{"compound": "Cd3HgSe2S2", "space_group": "Amm2, no. 38", "method": "GGA-PBEsol", "K0 [GPa]": 56}
{"compound": "Ga2In8AsP3Sb6", "space_group": "Pm, no. 6", "method": "PET-MAD-S 1.6 (machine-learned potential)", "K0 [GPa]": 50}